[PBE0-D3(BJ)/SMD//B3LYP-D4] aqueous cleavage of the B-O bond of B(OH)2-OSi(OH)3 (a cluster model of borosilicate glass) by water (helped by NH4⁺), 3 extra explicit H2O, [etchant] = 1 M, associative alternative to the lowest pathway found (remark: this method missed its lab check): activation free energy at 25 °C (largest rise from the reactants or any earlier minimum) = 63.9 kJ mol⁻¹
[r²SCAN-D4/SMD//B3LYP-D4] rupture by the aqueous HF₂⁻ anion of the silicon-silicon bond in the Si(OSiH₃)₂(SiH₃)-SiH₃ cluster used to model silicon covered by its native oxide, with 3 extra explicit water molecules and 1 M etchant, via an associative route (remark: this method missed its lab check; B3LYP-D4 and ωB97M-V disagree, so the saddle may be misplaced): activation free energy at 25 °C (largest rise from the reactants or any earlier minimum) = 58.8 kJ mol⁻¹, log₁₀(k_TST/s⁻¹) per bond (25 °C, [etchant] = 1 M) = 2.5